DFT results

ZrSSe, two-dimensional structure by HSE06@PBE → electron affinity 4.6 eV